Simulation summary

TaN [Fm-3m], cleavage on the (100) plane, cut between atomic planes 2.20 Å apart, with Ta and N outermost on both sides
functional: DFT-r2SCAN
remark: in r2SCAN the structure is unstable, or nearly so, even before it's strained; r2SCAN probably overstates the clean faces' magnetism
tensile stress across the cleavage plane when rigidly opened by 0.15 Å: 28.4 GPa
tensile stress across the cleavage plane when rigidly opened by 0.3 Å: 36.8 GPa
tensile stress across the cleavage plane when rigidly opened by 0.45 Å: 34.2 GPa
tensile stress across the cleavage plane when rigidly opened by 0.6 Å: 26.8 GPa
tensile stress across the cleavage plane when rigidly opened by 0.8 Å: 15.4 GPa
tensile stress across the cleavage plane when rigidly opened by 1.05 Å: 7.59 GPa

Hf<sub>0.5</sub>Zr<sub>0.5</sub>O<sub>2</sub>:La (Pca2₁, 6.25% cation-site substitution, 1.56% of O sites vacant for charge balance), (001)-oriented film at -1% biaxial strain, single Hf<sub>15</sub>Zr<sub>15</sub>La<sub>2</sub>O<sub>63</sub> special quasirandom structure
functional: DFT-PBEsol
remark: not checked against measurements
a-axis length: 5.219 Å
b-axis lattice constant: 5.010 Å
cell parameter c: 5.137 Å

gaseous Ru(C4H6)(CO)⁺, doublet, cation of: (butadiene)(carbonyl)ruthenium
functional: ωB97X-D3(BJ)
shortest central atom–ligand distance d(Ru–C): 1.970 Å
longest Ru(center)–C(ligand) distance: 2.258 Å
C-Ru-C4H6 angle: 132 degrees

gas-phase reaction Hf(OH) → Hf + OH
functional: CCSD(T)//PBE0-D3(BJ)
remark: not checked against measurements; spin-orbit coupling is treated only roughly
bond dissociation enthalpy at 298 K: 541.2 kJ mol⁻¹

gas-phase reaction Si(CH3)3(OH) → Si(CH2)(CH3)2 + H2O
functional: ωB97M-V//PBE0-D3(BJ)
remark: this method missed its lab check on main-group barriers; the saddle lies below the separated products
ΔH‡_298 (single step): 298.0 kJ mol⁻¹

wurtzite-type AlN doped with beryllium on 4.17% of the cation sites and oxygen on 4.17% of the anion sites, zero pressure, single Al<sub>46</sub>Be<sub>2</sub>N<sub>46</sub>O<sub>2</sub> SQS realization, lowest switching path found with all atoms free to move independently, 48 f.u.
functional: HSE06 on r²SCAN+rVV10 geometries
remark: not checked against measurements
ΔE<sub>sw</sub> (switching barrier): 88.8 meV per formula unit

host Ga-O bond close to the interface of an amorphous Al<sub>2</sub>O<sub>3</sub> film on amorphous In<sub>3</sub>GaZn<sub>2</sub>O<sub>8</sub>, 0.4 Å into the amorphous Al2O3 from interface 1, total charge 0, reaction: Ga-O + H2 → Ga-H + H-O
functional: r²SCAN + harmonic transition-state theory
remark: one path at one site in one model; only H's modes are counted; no tunnelling; not checked against measurements
hydrogen/deuterium rate ratio of the forward reaction at 125 °C: 2.3
hydrogen/deuterium rate ratio of the forward reaction at 400 °C: 2.1
hydrogen-to-deuterium isotope effect on the backward reaction rate at 125 °C: 3.1
hydrogen-to-deuterium isotope effect on the backward reaction rate at 400 °C: 2.1

4H-silicon carbide [P6<sub>3</sub>mc], point defect W<sub>i</sub>, 4H polytype, charge +1, spin 1/2, about C3v symmetry, nucleus: Si with 4 C at 1.86 to 1.89 Å, 4.93 Å from the atom with the most spin, mean of 3 alike
functional: r²SCAN on HSE06 geometries
atomic spin population (Voronoi partitioning): 0.003 electrons

Ru(0001) with 6.0 Cl per nm² on its terrace, etch step *RuCl2 + *Cl → RuCl3(g) (the Ru is an adatom, and takes Cl from the terrace), 1.01 nm² cell
functional: RPBE//r²SCAN+rVV10
remark: not checked against measurements; the open-shell product is less sure
reaction energy with the separated products as the final state: 2.14 eV
E<sub>des</sub> of the product from its lowest-energy adsorbed state found: 2.64 eV

amorphous In-Ga-Zn-O (In:Ga:Zn = 4:2:3), O atom (bonded to 3 In and 1 Zn; 3.18 Å from the defect) at an O vacancy (charge 0; the missing O was bonded to 1 In, 1 Ga and 2 Zn; nearest metals Ga at 1.7 Å, Zn at 1.9 Å, Zn at 2.0 Å, In at 2.9 Å and Ga at 3.2 Å)
functional: DFT-r2SCAN
remark: not checked against measurements; a learned potential made the glass; with the core hole its sign may differ
O 1s binding energy shift in the initial-state approximation, relative to the O mean in the pristine film: 0.15 eV
defect-induced initial-state shift in the O 1s binding energy of the same atom: 0.00 eV

surface reaction SiHCl<sub>2</sub>* → SiHCl* + Cl* on the Si-terminated MnP-type RhSi(011) surface (axes b < a < c)
functional: harmonic transition-state theory on r²SCAN+rVV10//rev-vdW-DF2
remark: the same calculation in rev-vdW-DF2 missed its lab check on barriers
lg(k<sub>fwd</sub>/s⁻¹) at 200 °C: 12.1
lg(k<sub>fwd</sub>/s⁻¹) at 300 °C: 12.3
lg(k<sub>fwd</sub>/s⁻¹) at 400 °C: 12.4
log10 of the reverse rate constant in s⁻¹ at 300 °C, per site at unit coverages: 9.6

bare monoclinic HfO2(-111), surface Hf atom (bonded to 6 O, and to O of the adsorbate; 1.3 Å below the adsorbate-free surface's top heavy atom) beside intact adsorbed H2O, coverage 0.76 per nm²
functional: r²SCAN ΔSCF on r²SCAN+rVV10 geometries
remark: its lab check passed, but had no case like this; its calibration, in a metal, may not carry over; at best metastable, as a reacted form is lower; less sure for a transition metal in a compound
Hf 4f7/2 binding energy (referenced to the vacuum level of the adsorbate-free surface, calibrated to one measured line): 21.66 eV

the reaction CH2CCH* → CHCCH* + H* on Ni/Si-terminated NiSi(111)
functional: rev-vdW-DF2
remark: this method missed its lab check
E<sub>a</sub> from the adsorbed reactant: 1.24 eV

β-Si3N4(0001) with 6.0 OH and 6.0 NH per nm², reaction O-H* + Ru(PhEt)(Et-chd) → O-Ru(Et-chd)(PhEt·H)* (Ru(PhEt)(Et-chd) = (1-ethyl-1,4-cyclohexadiene)(ethylbenzene)ruthenium), 1.50 nm² cell
functional: optB88-vdW//r²SCAN+rVV10
remark: not checked against measurements; the slab has a lower form
ΔE<sub>rxn</sub> (separated reactants → adsorbed products): -0.43 eV

reaction Ti(CH3CH(CH3)O)2* → Ti(CH3CH(CH3)O)* + CH3CH(CH3)O* on Si-terminated C54-TiSi2(111)
functional: harmonic transition-state theory on optB88-vdW//rev-vdW-DF2
remark: the same calculation in rev-vdW-DF2 missed its lab check on barriers
lg(k<sub>fwd</sub>/s⁻¹) at 200 °C: 9.1
lg(k<sub>fwd</sub>/s⁻¹) at 300 °C: 9.7
lg(k<sub>fwd</sub>/s⁻¹) at 400 °C: 10.1
log10 of the reverse rate constant in s⁻¹ at 300 °C, per site at unit coverages: 10.7

Ge in place of one Al atom in the top plane of the Al-terminated Al3Ti(110) surface
functional: RPBE on rescaled rev-vdW-DF2 geometries
remark: the same calculation in rev-vdW-DF2 missed its lab check on pure metals
E<sub>f</sub>(Ge_Al) with respect to solid Ge and Al: -0.45 eV
segregation energy ΔE<sub>seg</sub> referenced to a like site 5.4 Å beneath the surface (negative values favour this site): -0.45 eV

amorphous Al2O3 on amorphous SiO2, O atom (bonded to 3 Al at 1.78 to 1.85 Å; 2.5 Å from the defect's centre; 0.7 Å into the amorphous Al2O3 from the interface) at interstitial H (charge -1; 0.3 Å into the amorphous SiO2 from the interface) in a stack
functional: HSE06 ΔSCF
remark: atoms' shifts narrowly missed their lab check; one small model of the interface; includes a wider rearrangement of the stack; atoms move off their sites
ΔE<sub>B</sub>(O 1s) referenced to the average line position inside the a-Al<sub>2</sub>O<sub>3</sub> layer without the defect: -0.74 eV

two-atom system of uncharged Y and Ta in free space, lowest potential curve found, separated-atom asymptote set to zero
functional: scalar-relativistic MP2
remark: not checked against measurements
pair potential V(r) at r = 0.9 Å: 355.3 eV
pair potential V(r) at r = 1 Å: 219.0 eV

HCl(ads) → Cl(ads) + H(ads) on Mo(110) at 8.0 nm⁻² N precoverage, lateral cell area: 1.12 nm²
functional: RPBE//rev-vdW-DF2
remark: not checked against measurements; an adsorbed state may be short-lived
ΔE<sub>r</sub> (each adsorbed species calculated separately): -0.63 eV

ZrO<sub>2</sub>(-111) (monoclinic, hydroxylated, bridging OH at 4.5 nm⁻²), N atom (in C6H17N2OZr; bonded to 2 C and Zr) of the adsorbed product of the step O-Zr(NEtMe)3* + H2O → O-Zr(NEtMe)2(OH)* + HNEtMe (earlier: Zr(NEtMe)4 binds at O-H and loses NEtMe as HNEtMe), areal coverage of 0.75 per square nanometer
functional: r²SCAN ΔSCF on r²SCAN+rVV10 geometries
remark: its lab check passed, but had no case like this; the product may have lower forms
N 1s binding energy (referenced to the vacuum level of the adsorbate-free surface, calibrated to one measured line): 402.35 eV

an O vacancy near the interface of amorphous Al2O3 on amorphous InGa3Zn2O8, 2.3 Å into the amorphous InGa3Zn2O8 from interface 2, total charge 0, reaction: the O vacancy + H2 → 2 H on its cations
functional: DFT-r2SCAN
remark: one path at one site in one model; only H's modes are counted, with one too many at the saddle; not checked against measurements
zero-point energy of the transition state minus that of the reactant state, with hydrogen: -0.001 eV
zero-point energy of the transition state minus that of the reactant state, with deuterium: -0.001 eV
ZPE(transition state) − ZPE(final state) for hydrogen: 0.001 eV
change in reverse barrier height due to zero-point energy, D case: 0.001 eV
ΔZPE of reaction for H: -0.002 eV
zero-point vibrational energy (ZPVE) correction to the energy of reaction, deuterium case: -0.002 eV

a-SiO<sub>2</sub> slab with 4.1 surface OH per nm², reaction [C4H9O3P]H* + Hf(OtBu)4 → [C4H9O3P]Hf(OtBu)3* + tBuOH (Hf(OtBu)4 = tetrakis(tert-butoxo)hafnium) at a full inhibitor layer of butylphosphonic acid (bound by BuPO3H2 + OH* → PC4H10O3* + H2O; 3.4 per nm²), lateral cell area 1.45 nm², under 10 Pa of gas
functional: transition-state theory on HSE06-D3(BJ)//r²SCAN+rVV10
remark: not checked against measurements; a chelated product may be lower; from a constrained structure, not a true saddle; one patch of a glass that a learned potential made; the slab has a lower form; the top may be a constrained point on the way into the layer; with estimated vibrations
log10(k_−1/s⁻¹) for the reverse step at 250 °C: 11.9

fluorinated bixbyite In<sub>2</sub>O<sub>3</sub>(111), F areal density 3.4 × 10¹⁴ cm⁻², reaction In(Me2amd)2* + F* → In vacancy + InF(Me2amd)2(g) (Me2amd = N,N'-dimethylacetamidinate) at a top In atom (originally bonded to 3 O and 3 F), A = 1.78 nm² per surface cell
functional: r²SCAN+rVV10
remark: not checked against measurements; a state may be metastable
ΔE<sub>des</sub> of the etch product: 5.14 eV

first transition state in the aqueous oxidation of the Ge-Si bond of Ge(SiH3)(OH)2-SiH3 (a cluster model of SiGe) by HOCl, 3 further explicit waters, etchant at 1 mol/L, multistep oxidation; at this point: Si-O forms and 2 H transfers
functional: B3LYP-D4/C-PCM
distance between the central Ge and the leaving Si: 2.393 Å
imaginary frequency (absolute value): 578 cm^-1

sphalerite zinc telluride, point defect Co<sub>i</sub>
functional: DD-RSH-CAM
remark: a lower state may be missing; this method missed its lab check on levels
ZPL of the conduction-band-to-defect transition (initial charge state +2): 2.50 eV
d<sub>FC</sub> (electron capture, initial charge state +2): 0.71 eV
vertical emission energy for radiative electron capture by the +2 state: 1.78 eV
emission FWHM at 300 K for electron capture in charge state +2: 0.46 eV

ZnInGaO<sub>4</sub> (indium gallium zinc oxide) [R3m], point defect Au<sub>Ga</sub>, ordered approximant, 1×10²⁶ neutral defects/m³
functional: PBEsol (partly with r²SCAN force constants) + T-matrix and Boltzmann transport
remark: the same calculation in r2SCAN missed its lab check; the real, disordered material conducts heat much less well
average inverse relaxation time for phonon-defect scattering at 0.5 THz (force-constant change ΔK only): 0.021 ns⁻¹
average inverse relaxation time for phonon-defect scattering at 1 THz (force-constant change ΔK only): 0.33 ns⁻¹
average inverse relaxation time for phonon-defect scattering at 1.5 THz (force-constant change ΔK only): 2.5 ns⁻¹
average inverse relaxation time for phonon-defect scattering at 2 THz (force-constant change ΔK only): 67 ns⁻¹
average inverse relaxation time for phonon-defect scattering at 3 THz (force-constant change ΔK only): 55 ns⁻¹
average inverse relaxation time for phonon-defect scattering at 4 THz (force-constant change ΔK only): 41 ns⁻¹

gaseous C2F3Cl⁻, doublet, anion of: chlorotrifluoroethylene
functional: ωB97X-D3(BJ)
maximum Hirshfeld N<sub>α</sub> − N<sub>β</sub> on one F atom: 0.06
lowest Hirshfeld atomic spin density among the C atoms: 0.04
maximum Hirshfeld N<sub>α</sub> − N<sub>β</sub> on one C atom: 0.51
Hirshfeld ρ<sub>s</sub>(Cl): 0.37

SiO2 on Si3N4, N atom (bonded to 3 Si at 1.71 to 1.77 Å; 1.7 Å from the defect's centre; 5.0 Å into the amorphous Si3N4 from the interface) at a Si dangling bond (backed by three N) (charge +1; 6.4 Å into the amorphous Si3N4 from the interface) in a stack
functional: PBEsol ΔSCF on HSE06 geometries
remark: atoms' shifts narrowly missed their lab check; one small model of the interface
ΔE<sub>B</sub>(N 1s) relative to the same atom in the defect-free system: 0.80 eV
N 1s core-level shift in the initial-state approximation, with respect to the same atom in the absence of the defect: 0.76 eV
final-state contribution to the N 1s core-level shift relative to the same atom without the defect: 0.04 eV

reaction SiO* → O* + Si* on Si-terminated hexagonal MoSi2(10-11)
functional: r²SCAN+rVV10//rev-vdW-DF2
remark: the same calculation in rev-vdW-DF2 missed its lab check
E<sub>a</sub> from the adsorbed reactant: 0.55 eV
transition-state level on the energy profile, with the gas-phase reactant as zero: -2.51 eV

cleavage of adsorbed SiI<sub>2</sub>N(C(CH<sub>3</sub>)(NCH<sub>3</sub>))(CH<sub>3</sub>) into surface-bound N,N'-dimethylacetamidinate and SiI<sub>2</sub> on the nickel-terminated (100) face of delta-Ni<sub>2</sub>Si (axes chosen so that b < a < c), Me-amd: N,N'-dimethylacetamidinate
functional: harmonic transition-state theory on r²SCAN+rVV10//rev-vdW-DF2
remark: the same calculation in rev-vdW-DF2 missed its lab check on barriers; a bond is so stretched that an adsorbate may be little more than its pieces; the barrier may be too low, as DFT didn't follow the whole path
log10 of the reverse rate constant in s⁻¹ at 300 °C, per site at unit coverages: 5.8

one extra H2O molecule (intact or dissociated into two OH groups) in amorphous In-Ga-Zn-O (In:Ga:Zn = 10:1:1)
functional: DFT-r2SCAN
remark: a learned potential made the glass; not checked against measurements, and a related check on crystals missed
standard deviation over sites beside voids of the energy as two hydroxyls less that as the whole molecule: 0.36 eV

V_O defect in the interface region of a-SiO<sub>2</sub> on a-InGaZnO<sub>4</sub>, 0.1 Å into the amorphous SiO2 from interface 2, total charge 0, reaction: the O vacancy + H2 → 2 H on its cations
functional: r²SCAN + transition-state theory with a kT/h prefactor
remark: one path at one site in one model; not checked against measurements
log₁₀ of the forward reaction rate (s⁻¹) including zero-point energy at 125 °C: -3.8
log₁₀ of the forward reaction rate (s⁻¹) including zero-point energy at 400 °C: 3.3
decadic logarithm of the ZPVE-corrected rate constant of the reverse reaction in s⁻¹ at 125 °C: -15.2
decadic logarithm of the ZPVE-corrected rate constant of the reverse reaction in s⁻¹ at 400 °C: -3.5